Relaxed structures from a DFT study of the etch step (*N)2(*NH)Si(NH2) + HF(g) → (*N)2(*NH)SiF + NH3(g) (HF replacing NH2, with a neighbouring group of the surface as the proton's relay) on amorphous Si3N4 with 4.3 NH2 and 4.3 NH per nm²

They can include metastable forms, forms that only their symmetry keeps from distorting, and reference structures, such as a clean host or a free molecule. Many lattices were held, and may come from another functional. Learned potentials proposed many of the starting structures, and made any amorphous part.

A slab (1 F, 29 H, 46 N and 31 Si atoms), relaxed in r2SCAN+rVV10 with the first 39 atoms held:
107
Lattice="10.7284 0 0 0.5929 10.8538 0 0 0 25" pbc="T T F"
H 2.188 4.547 6
H 5.754 2.33 6.18
H 10.494 4.261 6.169
H 3.997 7.335 6.398
H 6.981 8.052 6.418
H 3.483 2.948 6.589
H 6.258 10.457 6.727
H 5.228 4.859 6.786
Si 1.007 4.577 6.898
H 1.956 8.568 7.009
H 10.335 1.802 7.179
N 3.734 6.919 7.282
Si 5.192 1.868 7.478
N 3.711 2.662 7.536
N 8.811 6.255 7.483
H 2.967 10.382 7.474
N 5.474 0.144 7.553
H 8.732 0.884 7.606
H 11.187 8.916 7.608
N 0.959 6.191 7.706
Si 7.428 7.49 7.714
N 8.138 0.096 7.828
Si 4.791 5.75 7.882
Si 2.231 7.385 7.867
N 10.335 8.554 8.019
N 1.193 3.546 8.275
Si 10.277 6.88 8.401
N 3.258 10.443 8.433
Si 10.619 2.415 8.501
N 6.178 6.616 8.522
Si 6.697 0.455 8.707
N 6.376 2.136 8.839
Si 2.889 3.427 8.774
Si 9.291 9.658 8.783
Si 8.696 4.95 8.914
N 7.897 8.588 8.904
N 9.094 3.269 8.985
N 3.942 4.813 9.137
N 2.371 7.853 9.543
Si 2.264 0.797 9.611
N 0.544 1.137 9.551
Si 3.48 9.261 9.634
Si 7.493 3.037 9.834
N 9.806 5.952 9.788
N 7.27 4.743 9.883
N 3.077 2.262 9.997
N 4.978 8.646 10.018
Si 6.639 8.919 10.036
Si 6.424 6.206 10.22
N 7.1 10.535 10.338
N 9.644 10.542 10.308
Si 3.918 5.094 10.822
N 3.414 10.564 10.809
Si 10.538 0.256 10.883
Si 1.959 7.065 11.112
N 7.02 7.602 11.096
N 5.005 6.283 11.235
N 2.295 5.336 11.293
N 7.797 2.486 11.47
Si 9.999 5.758 11.461
Si 8.421 10.35 11.5
Si 3.66 2.454 11.615
N 4.65 3.791 11.588
Si 4.719 7.938 11.627
N 0.962 9.668 11.594
N 11.096 7.054 11.754
N 10.487 4.121 11.881
N 3.039 7.987 12.15
N 4.734 1.264 12.231
Si 9.447 2.733 12.235
N 10.52 1.349 12.251
Si 4.374 10.701 12.255
Si 1.432 4.263 12.41
Si 10.617 8.578 12.413
N 8.941 8.882 12.351
H 5.096 4.032 12.469
N 8.685 6.037 12.494
Si 6.434 1.792 12.556
N 2.238 2.721 12.583
Si 7.891 7.528 12.56
N 5.277 9.279 12.609
Si 2.133 9.355 12.831
N 7.391 0.413 12.889
Si 1.31 1.402 13.231
H 8.535 5.473 13.341
N 2.939 10.817 13.315
H 5.466 9.06 13.581
H 7.823 10.675 13.694
N 6.184 2.837 13.873
N 0.842 8.819 13.866
N 9.078 2.852 14.001
N 1.338 4.875 14.026
N 7.029 7.524 14.05
H 6.736 3.636 14.203
H 0.626 5.576 14.194
H 8.445 2.091 14.256
H 5.321 2.731 14.385
H 8.622 3.773 14.388
H 2.207 5.192 14.441
H 9.979 2.635 14.495
H 7.126 6.627 14.537
H 0.937 8.137 14.606
H 7.242 8.269 14.699
N 0.827 1.835 14.839
F 7.847 4.868 14.796
H 1.363 2.593 15.243
H 0.751 1.063 15.49

A slab (28 H, 46 N and 31 Si atoms), relaxed in r2SCAN+rVV10 with the first 39 atoms held:
105
Lattice="10.7284 0 0 0.5929 10.8538 0 0 0 25" pbc="T T F"
H 2.188 4.547 6
H 5.754 2.33 6.18
H 10.494 4.261 6.169
H 3.997 7.335 6.398
H 6.981 8.052 6.418
H 3.483 2.948 6.589
H 6.258 10.457 6.727
H 5.228 4.859 6.786
Si 1.007 4.577 6.898
H 1.956 8.568 7.009
H 10.335 1.802 7.179
N 3.734 6.919 7.282
Si 5.192 1.868 7.478
N 3.711 2.662 7.536
N 8.811 6.255 7.483
H 2.967 10.382 7.474
N 5.474 0.144 7.553
H 8.732 0.884 7.606
H 11.187 8.916 7.608
N 0.959 6.191 7.706
Si 7.428 7.49 7.714
N 8.138 0.096 7.828
Si 4.791 5.75 7.882
Si 2.231 7.385 7.867
N 10.335 8.554 8.019
N 1.193 3.546 8.275
Si 10.277 6.88 8.401
N 3.258 10.443 8.433
Si 10.619 2.415 8.501
N 6.178 6.616 8.522
Si 6.697 0.455 8.707
N 6.376 2.136 8.839
Si 2.889 3.427 8.774
Si 9.291 9.658 8.783
Si 8.696 4.95 8.914
N 7.897 8.588 8.904
N 9.094 3.269 8.985
N 3.942 4.813 9.137
N 2.371 7.853 9.543
Si 2.262 0.795 9.617
N 0.541 1.136 9.557
Si 3.484 9.262 9.63
Si 7.498 3.028 9.839
N 9.796 5.969 9.783
N 7.276 4.741 9.896
N 3.08 2.26 9.997
N 4.979 8.626 9.997
Si 6.637 8.918 10.038
Si 6.423 6.2 10.215
N 7.103 10.531 10.344
N 9.649 10.521 10.315
Si 3.924 5.09 10.826
N 3.425 10.56 10.811
Si 10.532 0.267 10.899
Si 1.964 7.062 11.102
N 7.033 7.59 11.098
N 5.012 6.282 11.249
N 2.299 5.336 11.282
Si 10.028 5.746 11.438
N 7.794 2.455 11.458
Si 8.427 10.336 11.508
Si 3.655 2.448 11.623
N 4.64 3.788 11.599
Si 4.7 7.944 11.612
N 0.965 9.675 11.607
N 10.508 4.113 11.789
N 11.107 7.047 11.753
N 3.034 7.985 12.144
N 4.739 1.269 12.251
N 10.501 1.356 12.264
Si 9.446 2.756 12.274
Si 4.374 10.705 12.269
Si 1.427 4.235 12.364
Si 10.637 8.57 12.418
N 8.96 8.858 12.37
Si 6.457 1.77 12.546
H 5.118 4.001 12.473
N 8.736 6.032 12.523
Si 7.916 7.513 12.541
N 2.219 2.702 12.575
N 5.258 9.276 12.587
Si 2.14 9.357 12.838
N 7.389 0.383 12.896
H 8.502 5.298 13.182
Si 1.281 1.391 13.266
N 2.938 10.816 13.325
H 5.775 9.121 13.447
H 7.903 10.681 13.736
N 6.231 2.896 13.819
N 9.085 3.187 13.924
N 0.859 8.792 13.87
N 1.299 4.846 13.994
N 7.026 7.638 14.03
H 0.929 5.789 14.05
H 7.069 3.319 14.207
H 6.377 6.885 14.234
H 9.851 3.744 14.298
H 8.981 2.379 14.532
H 5.52 2.693 14.507
H 2.169 4.817 14.516
H 0.963 8.126 14.622
H 7.616 7.778 14.842
N 0.861 1.677 14.905
H 0.809 2.641 15.208
H 1.4 1.13 15.562

A slab (1 F, 29 H, 46 N and 31 Si atoms), relaxed in r2SCAN+rVV10 with the first 39 atoms held:
107
Lattice="10.7284 0 0 0.5929 10.8538 0 0 0 25" pbc="T T F"
H 2.188 4.547 6
H 5.754 2.33 6.18
H 10.494 4.261 6.169
H 3.997 7.335 6.398
H 6.981 8.052 6.418
H 3.483 2.948 6.589
H 6.258 10.457 6.727
H 5.228 4.859 6.786
Si 1.007 4.577 6.898
H 1.956 8.568 7.009
H 10.335 1.802 7.179
N 3.734 6.919 7.282
Si 5.192 1.868 7.478
N 3.711 2.662 7.536
N 8.811 6.255 7.483
H 2.967 10.382 7.474
N 5.474 0.144 7.553
H 8.732 0.884 7.606
H 11.187 8.916 7.608
N 0.959 6.191 7.706
Si 7.428 7.49 7.714
N 8.138 0.096 7.828
Si 4.791 5.75 7.882
Si 2.231 7.385 7.867
N 10.335 8.554 8.019
N 1.193 3.546 8.275
Si 10.277 6.88 8.401
N 3.258 10.443 8.433
Si 10.619 2.415 8.501
N 6.178 6.616 8.522
Si 6.697 0.455 8.707
N 6.376 2.136 8.839
Si 2.889 3.427 8.774
Si 9.291 9.658 8.783
Si 8.696 4.95 8.914
N 7.897 8.588 8.904
N 9.094 3.269 8.985
N 3.942 4.813 9.137
N 2.371 7.853 9.543
Si 2.264 0.797 9.612
N 0.542 1.137 9.557
Si 3.481 9.261 9.633
Si 7.492 3.038 9.833
N 9.808 5.95 9.791
N 7.268 4.742 9.88
N 3.076 2.263 9.998
N 4.977 8.643 10.019
Si 6.638 8.917 10.036
Si 6.424 6.204 10.219
N 7.097 10.534 10.338
N 9.64 10.538 10.308
Si 3.914 5.098 10.822
N 3.415 10.562 10.807
Si 10.532 0.252 10.882
Si 1.955 7.072 11.104
N 7.026 7.598 11.092
N 5.006 6.283 11.235
N 2.286 5.345 11.272
N 7.794 2.489 11.469
Si 10.009 5.752 11.466
Si 8.417 10.35 11.502
Si 3.651 2.453 11.621
N 4.632 3.796 11.604
Si 4.715 7.936 11.629
N 0.962 9.667 11.592
N 11.097 7.058 11.757
N 10.504 4.113 11.881
N 3.034 7.987 12.149
N 4.732 1.265 12.23
Si 9.444 2.744 12.227
N 10.495 1.34 12.258
Si 4.376 10.699 12.252
Si 1.463 4.276 12.41
Si 10.613 8.58 12.414
N 8.938 8.883 12.355
H 5.051 4.051 12.493
N 8.683 6.029 12.487
Si 6.431 1.796 12.558
N 2.217 2.703 12.577
Si 7.893 7.522 12.557
N 5.277 9.277 12.607
Si 2.134 9.356 12.83
N 7.389 0.416 12.889
Si 1.292 1.388 13.206
N 2.941 10.817 13.31
H 8.576 5.492 13.355
H 5.475 9.059 13.578
H 7.814 10.677 13.692
N 6.178 2.823 13.888
N 1.605 5.026 13.95
N 0.837 8.832 13.866
N 9.063 2.897 13.989
H 1.503 6.032 13.967
N 7.034 7.527 14.047
H 6.712 3.634 14.209
H 8.463 2.119 14.27
H 5.291 2.746 14.363
H 8.567 3.824 14.376
H 9.966 2.753 14.485
H 7.105 6.629 14.533
H 0.907 8.195 14.647
H 1.134 4.614 14.744
H 7.264 8.266 14.699
N 0.81 1.833 14.822
F 7.844 4.868 14.821
H 0.378 1.062 15.326
H 1.604 2.143 15.375

A slab (28 H, 46 N and 31 Si atoms), relaxed in r2SCAN+rVV10 with the first 39 atoms held:
105
Lattice="10.7284 0 0 0.5929 10.8538 0 0 0 25" pbc="T T F"
H 2.188 4.547 6
H 5.754 2.33 6.18
H 10.494 4.261 6.169
H 3.997 7.335 6.398
H 6.981 8.052 6.418
H 3.483 2.948 6.589
H 6.258 10.457 6.727
H 5.228 4.859 6.786
Si 1.007 4.577 6.898
H 1.956 8.568 7.009
H 10.335 1.802 7.179
N 3.734 6.919 7.282
Si 5.192 1.868 7.478
N 3.711 2.662 7.536
N 8.811 6.255 7.483
H 2.967 10.382 7.474
N 5.474 0.144 7.553
H 8.732 0.884 7.606
H 11.187 8.916 7.608
N 0.959 6.191 7.706
Si 7.428 7.49 7.714
N 8.138 0.096 7.828
Si 4.791 5.75 7.882
Si 2.231 7.385 7.867
N 10.335 8.554 8.019
N 1.193 3.546 8.275
Si 10.277 6.88 8.401
N 3.258 10.443 8.433
Si 10.619 2.415 8.501
N 6.178 6.616 8.522
Si 6.697 0.455 8.707
N 6.376 2.136 8.839
Si 2.889 3.427 8.774
Si 9.291 9.658 8.783
Si 8.696 4.95 8.914
N 7.897 8.588 8.904
N 9.094 3.269 8.985
N 3.942 4.813 9.137
N 2.371 7.853 9.543
Si 2.26 0.794 9.617
N 0.538 1.138 9.563
Si 3.485 9.261 9.628
Si 7.496 3.029 9.837
N 9.803 5.96 9.787
N 7.273 4.74 9.89
N 3.077 2.26 9.996
N 4.979 8.625 10
Si 6.638 8.915 10.04
Si 6.424 6.199 10.215
N 7.1 10.53 10.343
N 9.643 10.521 10.315
Si 3.917 5.1 10.822
N 3.425 10.557 10.808
Si 10.523 0.268 10.898
Si 1.96 7.069 11.101
N 7.043 7.586 11.094
N 2.291 5.347 11.264
N 5.012 6.285 11.25
Si 10.039 5.741 11.45
N 7.788 2.459 11.457
Si 8.422 10.338 11.51
Si 3.653 2.448 11.618
N 4.631 3.794 11.594
Si 4.695 7.945 11.615
N 0.963 9.682 11.609
N 10.531 4.112 11.831
N 11.106 7.056 11.758
N 3.03 7.994 12.143
N 4.74 1.268 12.236
N 10.479 1.354 12.271
Si 9.434 2.774 12.276
Si 4.377 10.705 12.261
Si 1.47 4.263 12.395
Si 10.634 8.577 12.421
N 8.956 8.863 12.375
Si 6.447 1.774 12.541
H 5.08 4.029 12.474
N 8.726 6.018 12.511
Si 7.92 7.504 12.54
N 2.224 2.695 12.577
N 5.262 9.276 12.585
Si 2.141 9.369 12.838
N 7.384 0.39 12.898
Si 1.27 1.4 13.223
H 8.589 5.318 13.234
N 2.943 10.831 13.316
H 5.757 9.113 13.458
H 7.848 10.669 13.719
N 6.193 2.853 13.842
N 9 3.204 13.907
N 0.855 8.816 13.875
N 1.618 4.982 13.952
N 7.033 7.631 14.031
H 1.305 5.938 14.056
H 6.899 3.487 14.182
H 6.398 6.87 14.248
H 8.545 2.449 14.413
H 5.343 2.819 14.382
H 9.848 3.422 14.424
H 0.959 8.151 14.628
H 1.352 4.415 14.747
N 0.786 1.841 14.828
H 7.622 7.795 14.84
H 10.743 1.284 15.18
H 1.55 1.754 15.491

A slab (1 F, 29 H, 46 N and 31 Si atoms), relaxed in r2SCAN+rVV10 with the first 39 atoms held:
107
Lattice="10.7284 0 0 0.5929 10.8538 0 0 0 25" pbc="T T F"
H 2.188 4.547 6
H 5.754 2.33 6.18
H 10.494 4.261 6.169
H 3.997 7.335 6.398
H 6.981 8.052 6.418
H 3.483 2.948 6.589
H 6.258 10.457 6.727
H 5.228 4.859 6.786
Si 1.007 4.577 6.898
H 1.956 8.568 7.009
H 10.335 1.802 7.179
N 3.734 6.919 7.282
Si 5.192 1.868 7.478
N 3.711 2.662 7.536
N 8.811 6.255 7.483
H 2.967 10.382 7.474
N 5.474 0.144 7.553
H 8.732 0.884 7.606
H 11.187 8.916 7.608
N 0.959 6.191 7.706
Si 7.428 7.49 7.714
N 8.138 0.096 7.828
Si 4.791 5.75 7.882
Si 2.231 7.385 7.867
N 10.335 8.554 8.019
N 1.193 3.546 8.275
Si 10.277 6.88 8.401
N 3.258 10.443 8.433
Si 10.619 2.415 8.501
N 6.178 6.616 8.522
Si 6.697 0.455 8.707
N 6.376 2.136 8.839
Si 2.889 3.427 8.774
Si 9.291 9.658 8.783
Si 8.696 4.95 8.914
N 7.897 8.588 8.904
N 9.094 3.269 8.985
N 3.942 4.813 9.137
N 2.371 7.853 9.543
Si 2.261 0.795 9.616
N 0.538 1.135 9.557
Si 3.486 9.26 9.626
Si 7.497 3.029 9.84
N 9.803 5.958 9.787
N 7.273 4.74 9.891
N 3.063 2.267 10.01
N 4.979 8.624 9.993
Si 6.638 8.916 10.038
Si 6.424 6.199 10.216
N 7.096 10.532 10.343
N 9.638 10.521 10.314
Si 3.911 5.1 10.822
N 3.428 10.557 10.804
Si 10.519 0.268 10.887
Si 1.957 7.069 11.091
N 7.034 7.59 11.098
N 2.282 5.348 11.249
N 5.012 6.282 11.245
N 7.79 2.463 11.461
Si 10.039 5.748 11.452
Si 8.417 10.345 11.511
Si 3.636 2.452 11.64
N 4.607 3.799 11.616
Si 4.699 7.941 11.609
N 0.965 9.688 11.604
N 11.102 7.07 11.741
N 10.532 4.123 11.849
N 3.031 7.988 12.137
N 4.735 1.273 12.243
N 10.473 1.355 12.26
Si 9.438 2.784 12.287
Si 4.387 10.703 12.252
Si 1.473 4.288 12.415
Si 10.632 8.584 12.414
N 8.954 8.872 12.374
Si 6.446 1.786 12.548
H 5.064 4.031 12.493
N 8.726 6.032 12.512
Si 7.916 7.515 12.543
N 2.2 2.695 12.612
N 5.262 9.274 12.58
Si 2.146 9.359 12.827
N 7.38 0.397 12.901
Si 1.263 1.368 13.196
H 8.582 5.34 13.239
N 2.95 10.823 13.305
H 5.768 9.111 13.447
H 7.834 10.672 13.718
N 6.185 2.878 13.835
N 9.017 3.188 13.915
N 1.671 5.068 13.921
H 1.561 6.073 13.92
N 0.857 8.818 13.869
N 7.03 7.648 14.031
H 6.927 3.454 14.204
H 6.387 6.896 14.254
H 5.374 2.789 14.426
H 8.608 2.452 14.478
H 9.739 3.645 14.465
H 0.946 8.15 14.622
H 1.314 4.666 14.782
H 7.609 7.825 14.844
N 0.755 1.553 14.887
H 10.627 1.017 15.02
H 1.457 1.096 15.465
H 0.5 2.807 15.587
F 0.278 3.674 16.089

A slab (28 H, 46 N and 31 Si atoms), relaxed in r2SCAN+rVV10 with the first 39 atoms held:
105
Lattice="10.7284 0 0 0.5929 10.8538 0 0 0 25" pbc="T T F"
H 2.188 4.547 6
H 5.754 2.33 6.18
H 10.494 4.261 6.169
H 3.997 7.335 6.398
H 6.981 8.052 6.418
H 3.483 2.948 6.589
H 6.258 10.457 6.727
H 5.228 4.859 6.786
Si 1.007 4.577 6.898
H 1.956 8.568 7.009
H 10.335 1.802 7.179
N 3.734 6.919 7.282
Si 5.192 1.868 7.478
N 3.711 2.662 7.536
N 8.811 6.255 7.483
H 2.967 10.382 7.474
N 5.474 0.144 7.553
H 8.732 0.884 7.606
H 11.187 8.916 7.608
N 0.959 6.191 7.706
Si 7.428 7.49 7.714
N 8.138 0.096 7.828
Si 4.791 5.75 7.882
Si 2.231 7.385 7.867
N 10.335 8.554 8.019
N 1.193 3.546 8.275
Si 10.277 6.88 8.401
N 3.258 10.443 8.433
Si 10.619 2.415 8.501
N 6.178 6.616 8.522
Si 6.697 0.455 8.707
N 6.376 2.136 8.839
Si 2.889 3.427 8.774
Si 9.291 9.658 8.783
Si 8.696 4.95 8.914
N 7.897 8.588 8.904
N 9.094 3.269 8.985
N 3.942 4.813 9.137
N 2.371 7.853 9.543
Si 2.26 0.794 9.616
N 0.538 1.137 9.561
Si 3.486 9.26 9.628
Si 7.495 3.03 9.837
N 9.803 5.961 9.787
N 7.273 4.741 9.891
N 3.076 2.26 9.996
N 4.979 8.625 9.998
Si 6.638 8.916 10.039
Si 6.424 6.2 10.216
N 7.099 10.53 10.343
N 9.642 10.52 10.316
Si 3.917 5.099 10.823
N 3.425 10.557 10.807
Si 10.522 0.268 10.896
Si 1.961 7.07 11.101
N 7.04 7.588 11.096
N 5.012 6.284 11.249
N 2.29 5.347 11.264
Si 10.039 5.743 11.449
N 7.787 2.46 11.457
Si 8.421 10.339 11.51
Si 3.65 2.448 11.62
N 4.629 3.793 11.596
Si 4.696 7.944 11.614
N 0.963 9.683 11.608
N 10.53 4.113 11.828
N 11.107 7.057 11.759
N 3.031 7.994 12.142
N 4.739 1.269 12.239
N 10.477 1.355 12.267
Si 9.434 2.775 12.273
Si 4.378 10.705 12.26
Si 1.468 4.262 12.395
Si 10.634 8.578 12.421
N 8.956 8.864 12.376
Si 6.446 1.777 12.54
H 5.08 4.022 12.476
N 8.728 6.023 12.513
Si 7.919 7.508 12.541
N 2.22 2.693 12.578
N 5.263 9.277 12.584
Si 2.142 9.368 12.836
N 7.381 0.391 12.898
Si 1.267 1.397 13.223
H 8.58 5.318 13.229
N 2.944 10.832 13.314
H 5.764 9.116 13.453
H 7.841 10.671 13.72
N 6.192 2.867 13.833
N 9.004 3.201 13.907
N 0.857 8.816 13.875
N 1.613 4.972 13.957
N 7.029 7.633 14.03
H 1.276 5.917 14.077
H 6.915 3.477 14.183
H 6.376 6.884 14.235
H 8.561 2.443 14.417
H 5.368 2.798 14.408
H 9.851 3.435 14.42
H 0.961 8.148 14.626
H 1.37 4.387 14.746
N 0.776 1.816 14.832
H 7.616 7.774 14.844
H 10.707 1.278 15.151
H 1.523 1.682 15.506
